Calculated properties

At the DFT (r2SCAN) level, inverse perovskite Sc3AlC shows an optical absorption per unit volume of a small spherical particle in water between 400 and 700 nm of 10 μm²/μm³ and an optical absorption per unit volume of a small spherical particle in water between 700 and 1350 nm of 5.1 μm²/μm³.